Simulation summary

DFT (PBEsol) gives TaWNi₆ in P-6m2, hexagonal a cell volume per atom of 11.7 Å3/atom. DFT (PBE) gives Fe₂Pt₃Pd₃ in P4mm, tetragonal (remark: doubtful: it includes the strain energy of another functional's geometry) a heat of formation of -0.16 eV/atom. DFT (PBE) gives CaMgNH in I-4m2, tetragonal a heat of formation of -0.57 eV/atom. r2SCAN meta-GGA predicts that Ag2Au7Sn3 in P3m1 has a mean density of states in a window of roughly ±0.4 eV centred on E_F of 0.238 states/eV per atom. DFT (PBE) gives ordered Cd₀.₅Zn₀.₅S in P3m1, trigonal (uniaxial strain ε = +0.75% along [1-100]) a softest optical mode frequency at q = 0 (negative if unstable) of 53.08 cm-1. DFT (PBE) predicts that Cu₂HgSiSe₄ in I-4, tetragonal (under biaxial strain of -2.4% in the (001) plane) has a cell volume per atom of 22.9 Å3/atom. DFT (PBEsol) gives a freestanding sheet of TiMoSe₃Te a mean density of states in a window of roughly ±0.2 eV centred on E_F of 0.573 states/eV per atom. vdW-DF-C09 gives Cs₂SiCl₂F₄ in I4/mmm, tetragonal (under biaxial strain of +0.5% in the (110) plane) a cell volume per atom of 20.4 Å3/atom. PET-OMat-S+D3(BJ) (machine-learned potential) predicts that Ga₂Sb₂S₃Te₃ in Cm, monoclinic has a heat of formation of -0.32 eV/atom. DFT-LDA gives Na₃AgO in Pm-3m, cubic (under biaxial strain of -2.4% in the (001) plane) an energy difference ΔE with respect to the unstrained lattice of 6.019 meV/atom and a ⟨σ_∥⟩ (tension positive) of -2.253 GPa. PW91 predicts that LiIn₃ in Pm-3m, cubic has a G_H of 8.83 GPa, an aggregate Young's modulus Y (VRH) of 24.16 GPa, a C11 of 44.17 GPa, a C12 of 23.83 GPa, a C44 of 8.03 GPa and a ν_VRH of 0.368. r2SCAN meta-GGA predicts that FePdNi₂ in R3m, rhombohedral (uniaxial strain ε = -3% along [0001]) has a mean density of states in a window of roughly ±0.2 eV centred on E_F of 1.021 states/eV per atom, an average v_F of 3.079 10⁵ m/s, a spin polarisation in the vicinity of the Fermi level of -72.73 %, a maximum local spin moment of 3.048 Bohr magnetons, an energy difference ΔE with respect to the unstrained lattice of 10.12 meV/atom and a uniaxial stress σ (positive in tension) of -8.465 GPa.